Computed values

Task: estimate the rev-vdW-DF2 result for a two-dimensional crystal of BiSbSe$_{2}$Te (space group R3m, rhombohedral) (1 monolayer).
Answer: electron affinity 4.95 eV

Q: What does DFT-HSE06 give for the (100) surface of Sc4AsTe3 (space group I4/mmm) (14.2 Å film) (remark: doubtful: it includes the strain energy of another functional's geometry)?
A: The surface energy is 0.38 J/m2.

Task: estimate the rVV10 result for Li replacing Si in orthorhombic SiS$_{2}$ (space group Ibam, orthorhombic) (1 of 12 replaced).
Answer: net spin moment of the cell 1 μB and largest spin moment on one atom 0.298 μB

Task: estimate the DFT-r2SCAN result for the (11-20) surface of MoZnInF6 (space group P312) (11.0 Å film).
Answer: surface energy 0.53 J/m2

Task: estimate the AM05 result for Ni$_{7}$AgB$_{4}$ (space group Amm2, orthorhombic) (far configuration) (remark: doubtful: it includes the strain energy of another functional's geometry).
Answer: interaction energy of the pair (negative for attraction) -0.211 eV

Q: What does DFT-r2SCAN give for Ti$_{4}$NbN$_{4}$ (space group I4/m, tetragonal)?
A: The volume is 10.7 Å³/atom.

Q: What does DFT-PBEsol give for Ta$_{8}$Ni (space group I4/mmm, tetragonal)?
A: The volume is 16.9 Å³/atom.

Task: estimate the HSE06+D3 result for Mg3H4Si2O9 (space group P31m).
Answer: lattice constant a 5.294 Å, lattice constant c 7.234 Å, density 2.621 g/cm³, mean distance to the nearest neighbour 1.389 Å and mean spacing of the layers 7.234 Å
In experiments on it, a = 5.332, c = 7.233 Å (lizardite-1T, single crystal, X-ray diffraction) and the density is 2.55 g/cm³ (lizardite).

Task: estimate the SOGGA result for S substituting for Te in InTe (space group Fm-3m) (1 in 16).
Answer: density of states within about 0.4 eV of the Fermi level 0.417 states/eV per atom

Q: What does r²SCAN+SOC give for a neutral Se-site vacancy (site 2 of 3) in La$_{8}$P$_{3}$Se$_{5}$ (space group R$\bar{3}$m, rhombohedral) (supercell of 32 atoms)?
A: The density of states within about 0.4 eV of the Fermi level is 0.477 states/eV per atom.

Task: estimate the DFT (LDA) result for a neutral native In interstitial in ordered In$_{0.75}$Ga$_{0.25}$P (space group I$\bar{4}$2m, tetragonal) (relative to the pure elements, supercell of 32 atoms) (remark: doubtful: it includes the strain energy of another functional's geometry).
Answer: formation energy 3.07 eV

Q: What does DFT-PBEsol give for a neutral P-site vacancy (site 1 of 4) in Ga$_{6}$P$_{4}$AsSb (space group P3m1, trigonal) (relative to the pure elements, supercell of 36 atoms)?
A: The formation energy is 2.89 eV.

Q: What does DFT-PBEsol give for the Ca$_{2}$Ag(100) surface (space group I4/mcm, tetragonal) (14.8 Å thick layer)?
A: The work function is 2.58 eV.

Task: estimate the DFT-HSE06 result for the Hf$_{6}$MoAl(100) surface (space group I4/mmm, tetragonal) (9.0 Å thick layer).
Answer: work function 4.03 eV

Task: estimate the optB88-vdW result for a thin (110)-oriented layer of CrRuIrGa (with a thickness of about 10 Å) (remark: not the ground state).
Answer: density of states within about 0.2 eV of the Fermi level 0.923 states/eV per atom, spin polarisation near the Fermi level 47.04 % and largest spin moment on one atom 2.458 μB

Q: What does MACE-MPA-0 (machine-learned potential) give for the (10-11) surface of Hf10Ga6N (space group P-31m) (8.7 Å film)?
A: The surface energy is 1.80 J/m2.

Task: estimate the DFT-r2SCAN result for a neutral Fe-site vacancy in MgFe$_{2}$ (space group Fd$\bar{3}$m, cubic) (supercell of 24 atoms).
Answer: density of states within about 0.4 eV of the Fermi level 0.747 states/eV per atom, spin polarisation near the Fermi level -52.68 % and largest spin moment on one atom 2.853 μB

Task: estimate the DFT-r2SCAN result for a neutral Ca vacancy (12-fold site) in Ca4Cu (space group Pm-3m) (40-atom cell, Cu-rich).
Answer: formation energy 0.80 eV

Task: estimate the DFT (LDA) result for a neutral F-site vacancy in Cs$_{2}$NaAlF$_{6}$ (space group Fm$\bar{3}$m, cubic) (supercell of 40 atoms).
Answer: net spin moment of the cell 1 μB and largest spin moment on one atom 0.365 μB

Q: What does MACE-MPA-0 (machine-learned potential) give for Mg$_{3}$PtGa$_{3}$Ge$_{2}$ (space group P$\bar{6}$2m, hexagonal)?
A: The formation energy is -0.36 eV/atom.

Q: What does DFT-PBEsol give for Ni replacing Fe (8-fold site) in xifengite (Fe$_{5}$Si$_{3}$) (1 of 20 replaced)?
A: The substitution energy is 0.04 eV.

Task: estimate the DFT-HSE06 result for a neutral Se-on-S antisite (site 1 of 2) in Y8PtSe3S4 (space group R-3m) (64-atom cell).
Answer: density of states within about 0.4 eV of the Fermi level 0.391 states/eV per atom

Q: What does rev-vdW-DF2 give for the (11-20) surface of BaPdZn2 (space group R3m) (8.8 Å film)?
A: The work function is 3.13 eV.

Q: What does rVV10 give for MgSnGe$_{2}$O$_{6}$ (space group R3, rhombohedral)?
A: The electron effective mass is 0.30 m_e.

Q: What does DFT-PBEsol give for a neutral Si-on-Sn antisite (next to 3 C and 1 Si) in Sn$_{2}$Si$_{9}$C (space group P3m1, trigonal) (supercell of 36 atoms)?
A: The density of states within about 0.4 eV of the Fermi level is 0.141 states/eV per atom.

Task: estimate the DFT-r2SCAN result for a neutral Rb-on-Cs antisite in CsRbY$_{2}$Se$_{4}$ (space group P$\bar{6}$m2, hexagonal) (supercell of 32 atoms).
Answer: mean outward shift of the defect site's first shell of neighbours -0.040 Å and largest shift of a host atom 0.041 Å

Task: estimate the DFT-r2SCAN result for O replacing N (site 3 of 3) in Ti$_{5}$NbC$_{3}$N$_{3}$ (space group P3m1, trigonal) (1 of 12 replaced).
Answer: lattice constant a 3.044 Å, lattice constant c 15.00 Å, mean distance from the doped site to its 6 nearest neighbours 2.219 Å and change in volume per atom 0.173 %

Task: estimate the SCAN+rVV10 result for a neutral native Ni interstitial in La$_{2}$Ni$_{4}$AgP$_{3}$ (space group P$\bar{4}$m2, tetragonal) (supercell of 30 atoms).
Answer: density of states within about 0.4 eV of the Fermi level 0.497 states/eV per atom

Q: What does BEEF-vdW give for Ge replacing Sb in Zr$_{5}$RuSb$_{3}$ (space group P6$_{3}$/mcm, hexagonal) (1 of 12 replaced)?
A: The density of states within about 0.4 eV of the Fermi level is 0.717 states/eV per atom.

Task: estimate the DFT-r2SCAN result for Cs$_{3}$H$_{2}$F (space group Immm, orthorhombic) (remark: doubtful).
Answer: electron effective mass 0.78 m_e

Task: estimate the r²SCAN+D3(BJ) result for As$_{4}$SO$_{3}$ (space group P1, triclinic).
Answer: hole mass (harmonic mean over directions) 0.743 m_e, shear modulus (Hill average) 13.91 GPa, Young's modulus (Hill average) 35.17 GPa, highest zone-centre vibration of the computed cell 626.1 cm⁻¹ and Poisson's ratio (Hill average) 0.265

Task: estimate the DFT-PBEsol result for Mn substituting for Ag (site 1 of 2) in Ag2TeS3 (space group Cc) (1 in 12) (remark: doubtful: it relaxed to a cell whose proportions differ from the given one's by over 8%).
Answer: net spin moment of the cell 4 μB and largest spin moment on one atom 3.771 μB